Calculated properties

amorphous HfO2 with 6.7 OH per nm², N atom (bonded to 2 C and Si, and to Hf of the surface) of intact adsorbed trimethyl(pyrrolidino)silane, coverage 0.84 per nm²
functional: r²SCAN ΔSCF on r²SCAN+rVV10 geometries
remark: its lab check passed, but had no case like this; one small patch, and a learned potential made the glass
BE(N 1s) relative to E_vac of the surface prior to adsorption (single-line experimental calibration): 403.23 eV

(0001) face of beta-Si₃N₄ bearing 6.0 NH₂ and 6.0 NH species per square nanometre, N atom (in C10H24N3W; bonded to 2 C and W) of the adsorbed product of the step N-H* + W(NtBu)2(NMe2)2 → N-W(NtBu)2(NMe2)* + HNMe2, θ = 0.67 nm⁻²
functional: PBEsol ΔSCF on r²SCAN+rVV10 geometries
remark: its lab check passed, but had no case like this; the product may have lower forms
BE(N 1s) relative to E_vac of the surface prior to adsorption (single-line experimental calibration): 402.71 eV
nitrogen 1s core-electron binding energy shift (ΔCEBE) from the same level in the substrate: 2.16 eV